Computed values

According to ωB97X-D3(BJ), the gas-phase protolysis TiI4 + CH3C(O)OH → Ti(CH3C(O)O)I3 + HI has a Ti-O distance (new bond in the first product) of 2.00 Å, a Ti-O Mayer bond order (new bond in the first product) of 1.25, a Hirshfeld charge on the Ti in the first product of 0.30 e, a H-I distance (new bond in the second product) of 1.61 Å and a H-I Mayer bond order (new bond in the second product) of 0.99.
At the PBE0-D3(BJ) on r²SCAN+rVV10 geometries level, the reaction Si-N + HBr → Si-Br + H-N of one molecule with one Si-N bond in non-crystalline Si₄O₅N₂ (for one 1.75 Å bond between the attacked Si (bound to 2 O, 2 N) and the leaving N (bound to 3 Si, at 115° and 129° to the bond), selected for a low-energy transition state) (remark: barely checked against measurements; a learned potential made the glass; probably about 0.2 eV too low, to judge by coupled cluster on molecules; the attacked bond doesn't fully break) shows a transition-state energy (relative to the free gas and the empty glass) of -0.05 eV and an activation barrier (from the molecule's lowest state beside the bond) of 0.40 eV.
At the HSE06 on r²SCAN geometries level, an O atom (bonded to 3 In and 1 Zn; 3.78 Å from the defect) at interstitial H (charge -1; as H on metal; nearest metals Zn at 1.6 Å, Zn at 1.7 Å, Zn at 2.7 Å, In at 2.9 Å and Zn at 3.2 Å) in non-crystalline In-Zn oxide of metal composition In:Zn = 1:3 (remark: such values missed their lab check; a learned potential made the glass; usually not the lowest form at this charge; includes a lasting rearrangement of the glass) shows a quadrupole coupling C_Q of ¹⁷O of 2.36 MHz.
According to r²SCAN+rVV10 with HSE06 band edges, the Hᵢ defect in Al₂SbAs (space group P-4m2, #115) (ordered phase of the alloy, optimal growth conditions for incorporation, H chemical potential -0.71 eV relative to its elemental reference) (remark: a lower state may be missing; not converged with the cell's size; not checked against measurements) has a formation energy with Fermi level at valence band top (charge 0) of 2.05 eV.
According to r²SCAN molecular dynamics, the recoil ejection of Ru from the surface of clean Ru(10-10) (kick 50° from the outward normal at a random open azimuth to the outermost Ru atom with 8 Ru-Ru bonds to the surface, 0.92 nm² cell at 0 K, single trajectory after a 17.2 eV recoil) has a magnetic moment within the Ru's atomic spheres (at 14.08 fs) of 1.16 μB, a magnetic moment within the Ru's atomic spheres (at 29.16 fs) of 1.74 μB, a magnetic moment within the Ru's atomic spheres (at 42.95 fs) of 2.37 μB, a magnetic moment within the Ru's atomic spheres (at 58.91 fs) of 2.70 μB, a magnetic moment within the Ru's atomic spheres (at 77.38 fs) of 2.89 μB and a magnetic moment within the Ru's atomic spheres (at 100.45 fs) of 3.02 μB.
At the PBEsol ΔSCF on r²SCAN+rVV10 geometries level, a surface O atom (bonded to Si, and to In of the adsorbate; 1.2 Å below the adsorbate-free surface's top heavy atom) beside reacted InMe3 (split into C2H6In (on O) and C2H6 (with CH3 from the slab, with no bond to the surface)) on α-cristobalite SiO₂(101) surface with 4.9 OCH₃ groups per nm² (surface coverage 0.61 nm⁻²) (remark: its lab check passed, but had no case like this; other products may be lower) shows a core-level O 1s binding energy (from the vacuum level of the adsorbate-free surface, calibrated to one measured line) of 535.10 eV and a core-level O 1s binding-energy shift (relative to the substrate's own line) of -1.76 eV.
According to optB86b-vdW, a monolayer of PtS₂ atop a polar Al₂Te₃ monolayer isostructural with α-In₂Se₃ ((2×2)/(√3×√3)R30° supercell, polar layer strained to match, polarization pointing toward PtS₂ on its tetrahedral side) (remark: not checked against measurements; rough, as the gap is nearly or fully closed) has an electrostatic potential step (vacuum above minus below) of 0.913 V.
According to HSE06, a near-interface oxygen vacancy in the HfO₂/In-terminated InP(001) stack (2.1 Å into the amorphous HfO2 from interface 1, the upper cation-terminated (001) face of InP against HfO2, at a site bonded to 3 Hf, Fermi level at the VBM of InP, against O2 molecules) (remark: one site in one model; includes a wider rearrangement of the stack; not converged with the cell's size; a lower structure may be missing; not checked against measurements) has a formation energy (charge +2) of -0.88 eV.
At the LAK on r²SCAN geometries level, an O atom (bonded to 2 Ga and 1 Zn; 2.99 Å from the defect) at an O vacancy holding one H (charge +1; as H on metal; the missing O was bonded to 2 Ga and 1 Zn; nearest metals Ga at 1.7 Å, Zn at 3.0 Å, Ga at 3.0 Å, Ga at 3.2 Å and Ga at 3.5 Å) in non-crystalline Ga-Zn oxide of metal composition Ga:Zn = 2:1 (remark: such values missed their lab check; a learned potential made the glass; includes a lasting rearrangement of the glass) shows a quadrupole coupling C_Q of ¹⁷O of 5.51 MHz.
At the rev-vdW-DF2 level, CH2CH2NCH2 adsorbed on Al-terminated Ni2Al3(10-11) shows a shortest bond from adsorbate C to surface Al of 2.06 Å, a shortest bond from adsorbate N to surface Al of 1.97 Å, a C-C bond length within the adsorbate of 1.55 Å and a longest C-N bond length within the adsorbate of 1.51 Å.
At the r²SCAN molecular dynamics level, the recoil ejection of Ti from the surface of O-modified TiN(100) (8.4 O nm⁻² added to the bare surface) (surface-normal outward recoil, E_r = 19.31 eV, Ti with 1 Ti-N / 4 Ti-O bonds to the surface, 0.25 Å below the topmost atom, lateral cell 0.71 nm², 0 K, one trajectory) shows a magnetic moment within the Ti's atomic spheres (at 62.88 fs) of 2.17 μB, a magnetic moment within the Ti's atomic spheres (at 79.63 fs) of 2.30 μB, a magnetic moment within the Ti's atomic spheres (at 96.47 fs) of 2.32 μB and a magnetic moment within the Ti's atomic spheres (at 116.12 fs) of 2.39 μB.
At the DD-PBE0 on HSE06 geometries level, the Na_Al defect in α-Al₂O₃ (space group R-3c, #167) (charge +1, spin 3/2, about C3 symmetry, nucleus: Al with 6 O at 1.83 to 2.00 Å, 1.86 Å from the atom with the most spin, mean of 3 alike) (remark: the ground state is unsure; the isotropic part lacks core polarization) shows an isotropic ²⁷Al hyperfine coupling a of -5.71 MHz and an axial ²⁷Al hyperfine coupling b (A∥ = a + 2b) of 0.33 MHz.
At the PBEsol on HSE06 geometries level, Ir on C's site in C (space group Fd-3m) (charge 0, spin 1/2, about C3v symmetry, nucleus: Ir with 12 C at 1.84 to 2.58 Å, part of the defect and with the most spin) (remark: transition-metal guests' couplings missed their lab check; much of the isotropic part may be the PAW potential's error; the PAW potential made test molecules' isotropic parts too large; the orbital term is left out, and may be large; the isotropic part lacks core polarization) shows an isotropic ¹⁹³Ir hyperfine coupling a of 20.6 MHz.
At the PBEsol on r²SCAN geometries level, the In_O defect in iridium oxide (IrO₂) (space group P4₂/mnm, #136) (chemical-potential range limited by precipitation of the pure elements or by vacancies forming spontaneously, without other compounds as competing phases) (remark: not checked against measurements) shows a solution energy (Ir-rich, In from bulk In) of 4.96 eV and a solution energy (O-rich, In from bulk In) of 6.29 eV.
At the PBEsol on HSE06 geometries level, Si on Zr's site next to Ti on Zr's site in monoclinic ZrO2 (space group P21/c) (charge +1, spin 1/2, about C1 symmetry, nucleus: Zr with 7 O at 2.04 to 2.27 Å, 2.24 Å from the atom with the most spin) (remark: a lower, rearranged state exists; the isotropic part lacks core polarization) shows an axial ⁹¹Zr hyperfine coupling b (A∥ = a + 2b) of 0.23 MHz.
According to HSE06, the H-decorated V_O near the interface of SiO₂ on relaxed (unstrained) Si₀.₅Ge₀.₅(001) (0.0 angstroms inside the SiO₂ (amorphous) from interface 1) (remark: one site in one model; not checked against measurements) has a binding energy (positive if bound) relative to a free H atom (charge 0 before and after) of 1.01 eV, a binding energy (positive if bound) relative to a free H atom (charge -1 before and after) of 4.22 eV, a binding energy (positive if bound) relative to a free H atom (Fermi level at the VBM of Si0.5Ge0.5) of 1.60 eV, a binding energy (positive if bound) relative to a free H atom (Fermi level at mid-gap of Si0.5Ge0.5) of 1.31 eV and a binding energy (positive if bound) relative to a free H atom (Fermi level at the CBM of Si0.5Ge0.5) of 1.77 eV.
At the r2SCAN level, the O_Se-Nb_W complex in 2H-WSe₂ (2H polytype, at the measured lattice, charge -1, atom: O with 2 W at 2.06 Å and 1 Nb at 2.11 Å, part of the defect) shows a Bader charge of O (ground state) of -1.13 e.
According to r²SCAN+rVV10, an adsorbed bismuth cluster of 4 atoms on clean NiAl(110) (no reaction with the surface) (remark: this method missed its lab check) has an energy of the heaped or upright form less the flat-lying form of 3.05 eV.
According to HSE06 ΔSCF on r²SCAN geometries, a metal with a share of the trapped electrons at interstitial H (charge -1; with two electrons trapped on metals) in amorphous In-Ga-Zn oxide (In:Ga:Zn = 5:1:3) (remark: not checked against measurements; a learned potential made the glass; without the cell's charged background, about 0.2 eV higher per unit of positive charge; most sites may ionize in a larger cell; some sites aren't minima in HSE06; most sites include a lasting rearrangement of the glass; most sites are probably less stable than at charge +1) has a core-level In 3d binding-energy shift (relative to its element's mean in the defect-free film, mean over 32 sites where that is In) of -0.53 eV, a core-level In 3d binding-energy shift (relative to its element's mean in the defect-free film, lowest of 32 sites where that is In) of -1.14 eV, a core-level In 3d binding-energy shift (relative to its element's mean in the defect-free film, highest of 32 sites where that is In) of 0.03 eV, a core-level In 3d binding-energy shift (relative to its element's mean in the defect-free film, mean over the 8 sites where it's bonded to 3 O) of -0.43 eV, a core-level In 3d binding-energy shift (relative to its element's mean in the defect-free film, mean over the 17 sites where it's bonded to 4 O) of -0.59 eV and a core-level In 3d binding-energy shift (relative to its element's mean in the defect-free film, mean over the 7 sites where it's bonded to 5 O) of -0.49 eV.
At the r²SCAN+rVV10 level, a zero-bias MIM junction of FE Hf₀.₅Zr₀.₅O₂(001) (Pca2_1) with Mo(110) on both sides (8 cation planes thick, ordered alloy, bcc Mo strained to fit the film, single domain, polarization counted from cubic fluorite, with Sn in place of all the outermost cations at its top interface, polarized toward the top interface) (remark: the same calculation in HSE06 missed its lab check; an interface reacted) shows an electron barrier (interface that the polarization points away from) of 1.62 eV, an electron barrier (interface that the polarization points toward) of 1.68 eV, a hole barrier (interface that the polarization points away from) of 3.01 eV and a hole barrier (interface that the polarization points toward) of 2.95 eV.
According to B3LYP-D4/C-PCM, the GaCl₂(H₂O)-NHGa(OH)₂(H₂O) cluster model of GaN at the second transition state of Ga–N cleavage by HF(aq) with H₃O⁺(aq) (3 further explicit waters, etchant at 1 mol/L, its parts already together, a path on which the metal first binds the new group; at this point: Ga-N breaks) has a Ga-N distance (bond to the leaving group) of 3.205 Å and a magnitude of the imaginary frequency of 65 cm-1.
At the rev-vdW-DF2//r²SCAN+rVV10 level, the ligand transfer O* + MoF6 → O-MoF5* + F*, which hands F to a top In atom (originally bonded to 5 O) on adsorbate-free In₂O₃(111) (bixbyite) (surface area of 1.78 nm² per cell) (remark: not checked against measurements) shows an adsorption energy before reaction (negative if bound) of -1.26 eV.
According to non-spin-polarized r²SCAN+rVV10//rev-vdW-DF2 in VASP, the reaction CH3CH2CH2* → CH3CHCH2* + H* on C54-TiSi2(131) (remark: the same calculation in rev-vdW-DF2 missed its lab check; these minima needn't be the lowest) has a forward barrier from the local minimum just before the transition state of 0.390 eV and a reverse barrier from the local minimum just after the transition state of 0.149 eV.
According to BEEF-vdW on rescaled rev-vdW-DF2 geometries, inward diffusion of B at the Ni/Si-terminated NiSi(010) surface (axes b < a < c, 1.7 B atoms/nm², from its most stable site up to 2.15 Å deep to that 2.15 to 4.3 Å deep) (remark: not checked against measurements; a host atom moved far off its site; metastable, as a structure with a displaced host atom lies over 1 eV lower; the saddle leads to a state with a displaced host atom; not the effective barrier, as the route passes a lower minimum that would trap the atom) has an energy of the saddle point relative to the starting site (without zero-point energy) of 0.66 eV.
At the RPBE level, a cluster of 5 Fe atoms on bare CoSi₂(111) ending in Si-Co-Si (most stable cluster geometry obtained, surface reaction not included) (remark: the same calculation in r2SCAN+rVV10 missed its lab check; the flat form isn't level) shows a binding energy per atom against isolated adatoms (positive if bound) of -0.70 eV, an energy to detach one atom as an isolated adatom of -1.45 eV, an energy per atom relative to the bulk metal of 0.15 eV, a binding energy per atom against free atoms (positive if bound) of 4.12 eV and an energy to split into adsorbed clusters of 3 and 2 atoms of -0.28 eV.
At the RPBE//r²SCAN+rVV10 level, the reaction Y* + 3 F* + 2 HBr(g) → Y vacancy + YFBr2(g) + 2 HF(g) at a top Y atom (originally bonded to 8 F) on YF₃ surface with (010) orientation (surface area of 1.66 nm² per cell) (remark: r2SCAN+rVV10 missed its lab check on which materials etch) shows an overall reaction energy per atom removed of 3.58 eV.
At the LDA level, (Mg, Mo)-codoped t-HfO₂ (P42/nmc) with dopants on 3.12% and 3.12% of cation sites, respectively (no applied stress, one SQS realization with cell contents Hf₃₀MgMoO₆₄) (remark: not checked against measurements; the cell is held, and may deform if free) shows a mean optical permittivity of 5.26.
At the harmonic transition-state theory on r²SCAN+rVV10//rev-vdW-DF2 level, the reaction HI* → H* + I* on Rh(111) precovered with 11.9 F per nm² (1.01 nm² cell) (remark: the same calculation in rev-vdW-DF2 missed its lab check on clean surfaces' barriers; an adsorbed state may be short-lived; no saddle, as the path falls straight to the products; the slab's lower magnetic state isn't used) shows a log10 of the forward rate constant in s⁻¹ (200 °C) of 9.6, a log10 of the forward rate constant in s⁻¹ (300 °C) of 10.0 and a log10 of the forward rate constant in s⁻¹ (400 °C) of 10.3.
According to PBEsol, polar orthorhombic (Pca21) ZrO2 with Y on 6.25% of the cation sites and Cl on 3.12% of the anion sites (stress-free, one quasi-random Zr30Y2O62Cl2 cell, uniform polarization reversal with oxygen crossing the cation planes, through Pbcm) (remark: not checked against measurements) has a switching barrier of 110.0 meV per formula unit, an energy of the reversed state relative to the start, with the dopants left in place of 1.5 meV per formula unit and a spontaneous polarization (half the charge switched along c) of 62.1 μC/cm².
According to HSE06 ΔSCF, an O atom (bonded to 1 H at 0.97 Å, 3 Zn at 2.07 to 2.27 Å and 1 In at 2.39 Å; bonded to the added H; 7.0 Å into the amorphous InGaZn4O7 from the interface) at N on O's site with added H (charge +5; spin moment 1 μB; 6.7 Å into the amorphous InGaZn4O7 from the interface) in a stack of amorphous Al2O3 on amorphous InGaZn4O7 (remark: atoms' shifts narrowly missed their lab check; one small model of the interface; the mean of any spin-split line; includes a wider rearrangement of the stack; an unsure alignment; atoms move off their sites) has a core-level O 1s binding-energy shift (relative to the mean line inside the amorphous InGaZn4O7 without the defect) of 2.17 eV.
At the r²SCAN ΔSCF on r²SCAN+rVV10 geometries level, a surface Ir atom (bonded to 9 Ir, and to Cl of the adsorbate; 0.1 Å above the adsorbate-free surface's top heavy atom) beside intact adsorbed SiMe2Cl2 on bare Ir(111) (coverage 0.98 per nm²) (remark: its lab check passed, but had no case like this; at best metastable, as a reacted form is lower) shows a core-level Ir 4f7/2 binding energy (from the Fermi level, calibrated to one measured line) of 60.49 eV, a core-level Ir 4f7/2 binding-energy shift (relative to the substrate's own line) of -0.32 eV, an initial-state part of the Ir 4f7/2 shift (relative to the substrate's own line) of -0.32 eV and a final-state (screening) part of the Ir 4f7/2 shift (relative to the substrate's own line) of 0.00 eV.
At the r2SCAN level, Au_Ni substitutional defect in amorphous Ni₆₀Nb₄₀ (mean value over the sites sampled) (remark: this method missed its lab check; a learned potential made the glass; only 2 sites gave a value; sites were chosen for an easy hop of the host's atom) shows an activation energy of the vacancy hop relative to Ni's own (barrier difference less binding) of -0.41 eV.